First-principles data

- subsurface interstitial B under the Si-terminated NiSi2(111) surface, 2.0 B atoms/nm², most stable site up to 2.58 Å deep: BEEF-vdW on rescaled rev-vdW-DF2 geometries (remark: the same calculation in rev-vdW-DF2 missed its lab check on pure metals; a host atom moved far off its site; metastable, as a structure with a displaced host atom lies lower) E_abs(B) vs. BH3(g) − 3/2 H2(g) (exothermic if < 0) 1.40 eV, E_rel with respect to B_ads 0.42 eV
- interstitial Si atom just below the stepped (211) surface of rhodium, 1.4 × 10¹⁴ Si atoms/cm², most stable position in the 2.15–4.3 Å depth range: RPBE on rescaled rev-vdW-DF2 geometries (remark: the same calculation in rev-vdW-DF2 missed its lab check on pure metals; metastable, as a structure with a displaced host atom lies over 1 eV lower) absorption energy (Si taken from solid Si, negative if exothermic) 1.36 eV, E_rel with respect to Si_ads 3.42 eV
- Nb(110) with subsurface interstitial F, 1.6 × 10¹⁴ F atoms/cm², most stable position in the 2.15–4.3 Å depth range: BEEF-vdW on rescaled rev-vdW-DF2 geometries (remark: the same calculation in rev-vdW-DF2 missed its lab check on pure metals) E_abs of F (gas ref. HF − 0.5 H2, exothermic negative) 0.97 eV, E_rel with respect to F_ads 2.97 eV
- Al/Rh-terminated RhAl(110) with B in a subsurface interstitial position, 1.3 B atoms/nm², lowest-energy site within 2.15 Å below the surface: RPBE on rescaled rev-vdW-DF2 geometries (remark: the same calculation in rev-vdW-DF2 missed its lab check on pure metals) E_abs(B) vs. BH3(g) − 3/2 H2(g) (exothermic if < 0) 0.67 eV, E_rel with respect to B_ads 0.81 eV
- Ti(0001) with subsurface interstitial N, 1.9 N atoms/nm², lowest-energy site within 2.15 Å below the surface: BEEF-vdW on rescaled rev-vdW-DF2 geometries (remark: the same calculation in rev-vdW-DF2 missed its lab check on pure metals; magnetic, but relaxed without spin) E_abs(N) vs. NH3(g) − 3/2 H2(g) (exothermic if < 0) -2.38 eV, E_rel with respect to N_ads -0.42 eV
- Mo(111) with subsurface interstitial H, 1.9 × 10¹⁴ H atoms/cm², most stable position in the 2.15–4.3 Å depth range: r2SCAN+rVV10 on rescaled rev-vdW-DF2 geometries H solution energy relative to half a gas-phase H2 molecule (negative if exothermic) 0.43 eV
- F at a subsurface interstitial site of FM Co(0001), 2.1 F atoms/nm², lowest-energy site within 2.15 Å below the surface: rev-vdW-DF2 (remark: this method missed its lab check on pure metals) E_abs of F (gas ref. HF − 0.5 H2, exothermic negative) 3.68 eV, E_rel with respect to F_ads 4.30 eV
- interstitial N in the subsurface of Al-terminated Al3Ti(110), 1.4 N atoms/nm², lowest-energy site within 2.15 Å below the surface: r2SCAN+rVV10 on rescaled rev-vdW-DF2 geometries (remark: the same calculation in rev-vdW-DF2 missed its lab check on pure metals) E_abs(N) vs. NH3(g) − 3/2 H2(g) (exothermic if < 0) -0.41 eV, E_rel with respect to N_ads 0.02 eV